First-principles data

PBE run on tetragonal TiCoIrAl (space group P4mm, No. 99) finished: DOS near E_F (about ±0.2 eV) = 0.595 states/eV per atom, Fermi velocity averaged over the Fermi surface = 2.611 10⁵ m/s, spin polarization near E_F = 40.72 %, largest single-site spin moment (m_max) = 0.912 μB, Drude plasma energy ħω_p averaged over directions = 3.128 eV, ab-plane unscreened plasma frequency = 2.952 eV
PBE run on orthorhombic TiPdSi2 (space group Pmn2_1, No. 31), (001) plane strained biaxially by -4.5% finished: atomic volume = 14.0 Å³ per atom
PBEsol run on cubic CaCu3Ru4O12 (space group Im-3, No. 204) finished: net spin moment = 0.00 μB/atom
HSE06+D3(BJ) run on Bi2Sb2SeTe5, sheet, +0.75% uniaxial strain along a shortest lattice vector finished: E_vac − E_CBM = 4.38 eV